DFT results

| formula | case | method | remark | result |
|---|---|---|---|---|
| wurtzite AlN alloyed with Zn and Ge at 8.33% and 8.33% of the cation sites, respectively | stress-free, one quasi-random Al40Zn4Ge4N48 cell, single domain | DFT-PBEsol | not checked against measurements | piezoelectric constant e33 1.44 C/m²; piezoelectric constant e31 -0.60 C/m²; piezoelectric constant e15 -0.35 C/m²; piezoelectric constant e31,f of a clamped film -1.03 C/m² |
| wurtzite AlN alloyed with Mg and V at 8.33% and 4.17% of the cation sites, respectively | stress-free, one quasi-random Al42Mg4V2N48 cell, single domain | DFT (LDA) | not checked against measurements | piezoelectric constant e33 1.71 C/m²; piezoelectric constant e31 -0.64 C/m²; piezoelectric constant e15 -0.33 C/m²; piezoelectric constant e31,f of a clamped film -1.26 C/m² |
| wurtzite AlN with Mg on 16.7% of the cation sites and Hf on 16.7% of the cation sites | (0001) film at -2% biaxial strain, one quasi-random Al32Mg8Hf8N48 cell, single domain | DFT (LDA) | not checked against measurements | piezoelectric constant e33 1.94 C/m²; piezoelectric constant e31 -0.76 C/m²; piezoelectric constant e15 -0.48 C/m²; piezoelectric constant e31,f of a clamped film -1.67 C/m² |
| polar orthorhombic (Pca21) ZrO2 with Y on 6.25% of the cation sites and F on 3.12% of the anion sites | stress-free, one quasi-random Zr30Y2O62F2 cell, single domain, axis 1 the long one and 3 along the polarization as counted from fluorite | DFT-r2SCAN | not checked against measurements | piezoelectric constant e33 -1.38 C/m²; piezoelectric constant e31 -1.81 C/m²; piezoelectric constant e32 -1.79 C/m²; piezoelectric constant e15 -0.30 C/m²; piezoelectric constant e24 0.71 C/m² |
| polar orthorhombic HfO2 (space group 29) with a cation-site Si fraction of 6.25% | (001) film at -2% biaxial strain, one quasi-random Hf30Si2O64 cell, single domain, axis 1 the long one and 3 along the polarization as counted from fluorite | DFT-PBEsol | not checked against measurements | piezoelectric constant e33 -0.90 C/m²; piezoelectric constant e31 -2.63 C/m²; piezoelectric constant e32 -2.51 C/m²; piezoelectric constant e15 -0.41 C/m²; piezoelectric constant e24 0.93 C/m² |
| Al0.83Sc0.17N (wurtzite), La content 8.33% of cation sites | stress-free, one quasi-random Al36Sc8La4N48 cell, single domain | DFT (LDA) | not checked against measurements | piezoelectric constant e33 2.30 C/m²; piezoelectric constant e31 -0.70 C/m²; piezoelectric constant e15 -0.46 C/m²; piezoelectric constant e31,f of a clamped film -1.85 C/m² |
| polar o-ZrO2 co-doped with cation-site La (3.12%) and anion-site F (1.56%) | stress-free, one quasi-random Zr31LaO63F cell, single domain, axis 1 the long one and 3 along the polarization as counted from fluorite | DFT (LDA) | not checked against measurements | piezoelectric constant e33 -1.82 C/m²; piezoelectric constant e31 -1.24 C/m²; piezoelectric constant e32 -1.66 C/m²; piezoelectric constant e15 -0.19 C/m²; piezoelectric constant e24 0.79 C/m² |
| polar orthorhombic (Pca21) HfO2 with Mg on 3.12% of the cation sites and compensating vacancies on 1.56% of the O sites | (001) film at -1% biaxial strain, one quasi-random Hf31MgO63 cell, single domain, axis 1 the long one and 3 along the polarization as counted from fluorite | r2SCAN+rVV10 | not checked against measurements | piezoelectric constant e33 -0.95 C/m²; piezoelectric constant e31 -1.01 C/m²; piezoelectric constant e32 -1.37 C/m²; piezoelectric constant e15 -0.11 C/m²; piezoelectric constant e24 0.69 C/m² |
| wurtzite ZnO:Al with 12.5% cation-site substitution and 6.25% of cation sites vacant for charge compensation | stress-free, one quasi-random Zn39Al6O48 cell, single domain | DFT-PBEsol | not checked against measurements | piezoelectric constant e33 1.26 C/m²; piezoelectric constant e31 -0.63 C/m²; piezoelectric constant e15 -0.45 C/m²; piezoelectric constant e31,f of a clamped film -1.24 C/m² |
| GaN (wurtzite), Sc content 8.33% of cation sites | stress-free, one quasi-random Ga44Sc4N48 cell, single domain | DFT-PBEsol | not checked against measurements | piezoelectric constant e33 0.95 C/m²; piezoelectric constant e31 -0.46 C/m²; piezoelectric constant e15 -0.29 C/m²; piezoelectric constant e31,f of a clamped film -0.75 C/m² |
| polar orthorhombic (Pca21) ZrO2 with Al on 6.25% of the cation sites and compensating vacancies on 1.56% of the O sites | (001) film at -2% biaxial strain, one quasi-random Zr30Al2O63 cell, single domain, axis 1 the long one and 3 along the polarization as counted from fluorite | r2SCAN+rVV10 | not checked against measurements; functionals disagree widely | piezoelectric constant e33 -0.73 C/m² |
| polar Pca2₁ phase of ZrO2 with 12.5 cat.% Sc and 12.5 cat.% Nb | stress-free, one quasi-random Zr24Sc4Nb4O64 cell, single domain, axis 1 the long one and 3 along the polarization as counted from fluorite | r2SCAN+rVV10 | not checked against measurements | piezoelectric constant e33 -1.71 C/m²; piezoelectric constant e31 -2.28 C/m²; piezoelectric constant e32 -2.13 C/m²; piezoelectric constant e15 -0.38 C/m²; piezoelectric constant e24 0.76 C/m² |
| polar orthorhombic (Pca21) ZrO2 with Mg on 3.12% of the cation sites and compensating vacancies on 1.56% of the O sites | (001) film at -2% biaxial strain, one quasi-random Zr31MgO63 cell, single domain, axis 1 the long one and 3 along the polarization as counted from fluorite | DFT (LDA) | not checked against measurements; functionals disagree widely | piezoelectric constant e33 -0.95 C/m² |
| AlN (wurtzite), In content 16.7% of cation sites | (0001) film at +2% biaxial strain, one quasi-random Al40In8N48 cell, single domain | DFT (LDA) | not checked against measurements | piezoelectric constant e33 1.84 C/m²; piezoelectric constant e31 -0.53 C/m²; piezoelectric constant e15 -0.27 C/m²; piezoelectric constant e31,f of a clamped film -1.18 C/m² |
| polar orthorhombic (Pca21) Hf0.5Zr0.5O2 with Sn on 6.25% of the cation sites | (001) film at 0% biaxial strain, one quasi-random Hf15Zr15Sn2O64 cell, single domain, axis 1 the long one and 3 along the polarization as counted from fluorite | DFT-r2SCAN | not checked against measurements | piezoelectric constant e33 -1.82 C/m²; piezoelectric constant e31 -2.73 C/m²; piezoelectric constant e32 -1.94 C/m²; piezoelectric constant e15 -0.43 C/m²; piezoelectric constant e24 0.56 C/m² |
| Mo-doped polar orthorhombic (Pca2_1) HfO2 with Mo on 6.25% of the cation sites and compensating vacancies on 3.12% of the cation sites | stress-free, one quasi-random Hf29Mo2O64 cell, single domain, axis 1 the long one and 3 along the polarization as counted from fluorite | r2SCAN+rVV10 | not checked against measurements | piezoelectric constant e33 -1.65 C/m²; piezoelectric constant e31 -2.44 C/m²; piezoelectric constant e32 -1.75 C/m²; piezoelectric constant e15 -0.33 C/m²; piezoelectric constant e24 0.53 C/m² |